Calculated properties

According to GGA-PBEsol, Ru substituting for Al at the coincidence interface of NiAl(110) with bcc Ta(110) (one solute atom per 0.70 nm², matched at 2:3 surface cells, rotated by 0°, Ta strained by 0.1% and 0.1%) (remark: not checked against measurements; an idealized interface, with no sites tried inside the Ta) has a ΔE_seg for the lowest-energy segregation site, bulk NiAl substitutional reference (negative = attractive) of -1.08 eV.

According to r²SCAN molecular dynamics, one impact of a neutral 50 eV Ar atom on β-Si3N4(0001) terminated by 6.0 NH2 and 6.0 NH per nm², dosed with 5.3 HCl per nm² (incident normal to the surface, aimed at a point 0.1 Å from the highest Si atom, on a line 1.22 Å from H 4.1 Å above the top and 0.33 Å from H 3.1 Å above the top, slab at 0 K, at the time of maximum force acting on the projectile) (remark: the total energy wasn't well conserved; one trajectory, not a mean) has an Ek(projectile) of 34.93 eV.